First-principles data

Compound & Space group & Method & CIELAB lightness L* & a* coordinate in CIELAB color space & Color parameter b* & Colour coordinate C* (CIELAB) \\
\hline
Mg$_{2}$Al$_{3}$Si$_{2}$ & C2/m & DFT-r2SCAN & 87 & 4 & -1 & 4 \\
ordered PdGa$_{0.25}$Al$_{0.75}$ & R-3m & DFT-r2SCAN & 72 & 33 & 18 & 37 \\
CoNi$_{3}$Cu & R3m & DFT-r2SCAN & 85 & 1 & 2 & 2 \\
SrCa2PdPt8 & R-3m & DFT-r2SCAN & 83 & -2 & 7 & 7 \\
Mg2Ag3Zn2 & C2/m & DFT-r2SCAN & 85 & 1 & -3 & 4 \\
VCoAs & F-43m & DFT-r2SCAN & 75 & -1 & -3 & 4 \\
YNiSi$_{3}$ & I4mm & DFT-r2SCAN & 80 & 1 & -1 & 1 \\
Pd$_{3}$Au$_{5}$ & Cmmm & DFT-r2SCAN & 79 & 3 & 3 & 4 \\
Y4PdPS2 & P2/m & DFT-r2SCAN & 65 & -6 & 0.00 & 6 \\
V2CoRh & P4/mmm & DFT-r2SCAN & 82 & 1 & -2 & 2 \\
Hf$_{3}$CuC & Cmcm & DFT-r2SCAN & 77 & 1 & 17 & 17 \\
Ti2AuSn & I4/mmm & DFT-r2SCAN & 77 & 0.00 & 3 & 3 \\